r²SCAN gives an O atom (bonded to 2 In and 1 Ga; 2.68 Å from the defect) at an O vacancy holding one H (charge +1; as H on metal; the missing O was bonded to 1 In and 3 Ga; nearest metals Ga at 1.8 Å, In at 2.0 Å, Ga at 2.5 Å, Ga at 2.7 Å and Ga at 3.0 Å) in amorphous indium gallium oxide with an atomic In:Ga ratio of 1:1 (remark: such values missed their lab check; a learned potential made the glass) an oxygen-17 quadrupolar coupling C_Q of 5.73 MHz and an EFG tensor asymmetry of 0.02.

HSE06 on r²SCAN geometries predicts that an O atom (bonded to 1 In, 1 Ga and 1 Zn at 1.84 to 2.09 Å) in a-InGaZnO₄ at a low density of 4.75 g/cm³ (defect-free, quenched sample 3) (remark: such values missed their lab check; a learned potential made the glass) has an oxygen-17 quadrupolar coupling C_Q of 4.82 MHz.

LAK on r²SCAN geometries gives an O atom (bonded to 2 In and 1 Zn at 1.91 to 2.11 Å) in amorphous In-Ga-Zn oxide (In:Ga:Zn = 3:1:2) (defect-free, quenched sample 5) (remark: such values missed their lab check; a learned potential made the glass) an oxygen-17 quadrupolar coupling C_Q of 5.18 MHz.

r²SCAN predicts that an O atom (bonded to 1 Ga and 2 Zn; 2.82 Å from the defect) at interstitial H (charge -1; as a hydroxyl; nearest metals Zn at 2.4 Å, Zn at 2.5 Å, In at 2.7 Å, Zn at 2.8 Å and Zn at 3.3 Å) in amorphous oxide with a metal composition of In:Ga:Zn = 1:1:2 (remark: such values missed their lab check; a learned potential made the glass; metals trap two of the electrons, and in HSE06 such forms are almost never as stable as charge +1; includes a lasting rearrangement of the glass) has an oxygen-17 quadrupolar coupling C_Q of 3.95 MHz and an EFG tensor asymmetry of 0.36.

r²SCAN predicts that an O atom (bonded to 2 In, 1 Ga and 1 Zn; to 2 In and 1 Ga without the defect; 3.25 Å from the defect) at interstitial H (charge -1; as a hydroxyl; nearest metals In at 2.5 Å, Zn at 2.6 Å, Ga at 2.6 Å, In at 2.6 Å and In at 3.0 Å) in amorphous oxide with a metal composition of In:Ga:Zn = 2:1:1 (remark: such values missed their lab check; a learned potential made the glass; it may ionize in a larger cell; metals trap two of the electrons, and in HSE06 such forms are almost never as stable as charge +1; includes a lasting rearrangement of the glass) has an oxygen-17 quadrupolar coupling C_Q of -1.68 MHz and an EFG tensor asymmetry of 0.33.

HSE06 on r²SCAN geometries predicts that an O atom (bonded to 2 In, 1 Ga and 1 Zn; to 1 In, 1 Ga and 1 Zn without the defect; 3.49 Å from the defect) at interstitial H (charge +1; as a hydroxyl; nearest metals Zn at 2.5 Å, Zn at 2.7 Å, Ga at 2.8 Å, In at 2.8 Å and In at 2.9 Å) in amorphous oxide with a metal composition of In:Ga:Zn = 2:2:1 (remark: such values missed their lab check; a learned potential made the glass) has an oxygen-17 quadrupolar coupling C_Q of -2.88 MHz.